compound  case  functional  remark  core-level C 1s binding-energy shift (relative to C bonded to 3 H and N in gaseous HMe-amd, 1.45 Å from its heavy neighbour) [eV]
OH-terminated α-cristobalite SiO<sub>2</sub>(101) bearing 4.9 single Si–OH groups per square nanometer  C atom (in C4H11N2, which has no bond to the surface; bonded to 3 H and N; one of 2 alike) of reacted N,N'-dimethylacetamidine (turned into C4H11N2 (with H from the slab, with no bond to the surface)), θ = 0.61 nm⁻²  HSE06 ΔSCF on r2SCAN+rVV10 geometries  not checked against measurements; other products may be lower  0.63